Sm2S3 (Pnma): calculated and measured properties

Band gap
- calculated, DFT-PBEsol: 0.00 eV
- calculated, DFT (LDA): 0.00 eV
- lab: 1.71 eV (orthorhombic)

Density
- calculated, DFT (LDA): 6.272 g/cm³
- calculated, DFT-PBEsol: 6.061 g/cm³
- calculated, HSE06+D3: 6.06 g/cm³
- lab: 5.87 g/cm³ (type A)
- lab: 5.69 g/cm³ (α, pycnometry)
- lab: 5.8 g/cm³ (α, x-ray)
- lab: 5.84 g/cm³ (orthorhombic)